Formula, Method, Remark, Result
Pm-3m BaSnO3(100) on I4/m Ba2CaWO6(001), r2SCAN+rVV10 with HSE06 band edges, -, valence-band edge of BaSnO3 above that of Ba2CaWO6 0.0446 eV; conduction-band edge of BaSnO3 above that of Ba2CaWO6 -1.62 eV
film of cubic La2Hf2O7(110) on cubic PbTiO3(110), r2SCAN+rVV10 with HSE06 band edges, -, valence-band edge of La2Hf2O7 above that of PbTiO3 -0.679 eV; conduction-band edge of La2Hf2O7 above that of PbTiO3 2.52 eV
Fm-3m K2PdCl6(111) on P63mc ZnO(0001)A, r2SCAN+rVV10 with HSE06 band edges, -, valence-band edge of K2PdCl6 above that of ZnO -0.905 eV; conduction-band edge of K2PdCl6 above that of ZnO -1.29 eV
"F-43m ZnSe(110) on P42/mnm ZnF2(110), fit 2", r2SCAN+rVV10 with HSE06 band edges, -, valence-band edge of ZnSe above that of ZnF2 3.74 eV; conduction-band edge of ZnSe above that of ZnF2 -0.0717 eV
film of cubic BaTe(100) on trigonal SrZn2P2(0001), r2SCAN+rVV10 with HSE06 band edges, -, valence-band edge of BaTe above that of SrZn2P2 -0.522 eV; conduction-band edge of BaTe above that of SrZn2P2 0.0761 eV
film of fluorite CaF2(111) on PuBr3-type DyCl3(021), r2SCAN+rVV10 with HSE06 band edges, 4f levels left out, valence-band edge of CaF2 above that of DyCl3 -2.67 eV; conduction-band edge of CaF2 above that of DyCl3 2.03 eV
film of trigonal MgBr2(0001) on 4H-CdBr2(0001) [4H polytype], r2SCAN+rVV10 with HSE06 band edges, -, valence-band edge of MgBr2 above that of CdBr2 -0.170 eV; conduction-band edge of MgBr2 above that of CdBr2 1.40 eV
film of orthorhombic Sr2Nb2O7(010) on orthorhombic Al2TiO5(010), r2SCAN+rVV10 with HSE06 band edges, -, valence-band edge of Sr2Nb2O7 above that of Al2TiO5 0.540 eV; conduction-band edge of Sr2Nb2O7 above that of Al2TiO5 -0.129 eV
film of cubic PbS(111) on rhombohedral RbYS2(0001), r2SCAN+rVV10 with HSE06 band edges, -, valence-band edge of PbS above that of RbYS2 1.45 eV; conduction-band edge of PbS above that of RbYS2 -1.33 eV
Pnma MgB4(100) on P63/mmc MoSe2(0001), r2SCAN+rVV10 with HSE06 band edges, -, valence-band edge of MgB4 above that of MoSe2 1.75 eV; conduction-band edge of MgB4 above that of MoSe2 1.02 eV
film of trigonal CaMg2N2(0001) on trigonal SrMg2N2(0001), r2SCAN+rVV10 with HSE06 band edges, -, valence-band edge of CaMg2N2 above that of SrMg2N2 0.0727 eV; conduction-band edge of CaMg2N2 above that of SrMg2N2 0.434 eV
"film of cubic NaCl(110) on mullite-type Bi2Al4O9(010), coincidence cell 2", r2SCAN+rVV10 with HSE06 band edges, -, valence-band edge of NaCl above that of Bi2Al4O9 -1.34 eV; conduction-band edge of NaCl above that of Bi2Al4O9 1.48 eV